Calculated properties

Formula; Space group; System; Theory; Remark; Result
NbN; P-6m2; dissolved K, rich limits set by the pure elements or spontaneous vacancies, ignoring other compounds; optB86b-vdW on r2SCAN geometries; "the same calculation in r2SCAN missed its lab check; a structure wasn't relaxed in its final electronic state; this route is in doubt"; "Nb-rich equilibrium activation enthalpy of diffusion via V_Nb, with its most stable site as the zero of energy 5.99 eV; activation energy for Nb-vacancy-mediated diffusion at equilibrium under N-rich conditions, referenced to the most stable site 3.32 eV"
NbSi2; P6_222; gold impurity atoms dissolved, chemical potentials bounded by the elemental phases or spontaneous vacancy formation, competing compounds not considered; PBEsol on r2SCAN geometries; "the same calculation in r2SCAN missed its lab check; this route is in doubt"; "Nb-rich equilibrium activation enthalpy of diffusion via V_Nb, with its most stable site as the zero of energy 11.26 eV; activation energy for Nb-vacancy-mediated diffusion at equilibrium under Si-rich conditions, referenced to the most stable site 6.68 eV"
NbC; Fm-3m; gold impurity atoms dissolved, chemical potentials bounded by the elemental phases or spontaneous vacancy formation, competing compounds not considered; DFT (r2SCAN); "this method missed its lab check; this route is in doubt"; "Nb-rich equilibrium activation enthalpy of diffusion via V_Nb, with its most stable site as the zero of energy 6.63 eV; activation energy for C-vacancy-mediated diffusion at equilibrium under Nb-rich conditions, referenced to the most stable site 3.38 eV; activation energy for Nb-vacancy-mediated diffusion at equilibrium under C-rich conditions, referenced to the most stable site 6.44 eV; C-rich equilibrium activation enthalpy of diffusion via V_C, with its most stable site as the zero of energy 3.44 eV"